[r2SCAN+SOC] Ti2Mo in #69: density of states N(E) averaged over approximately E_F ± 0.2 eV = 1.308 states/eV per atom, mean carrier speed at the Fermi energy = 2.714 10⁵ m/s
[r2SCAN] B4N2PAs in #25: D_calc = 4.031 g cm⁻³, mean nearest-neighbor separation = 1.758 angstrom, length of lattice vector a = 2.946 angstrom, b-axis length = 5.891 angstrom, c lattice constant = 4.205 angstrom, average distance from the B site to its first coordination shell = 1.797 angstrom
[PET-OMat-S (machine-learned potential)] Y4Pd3PtBi4 in P-43m: heat of formation = -0.95 eV per atom
[r2SCAN] Au2Cu3In in #189: heat of formation = 0.00 eV per atom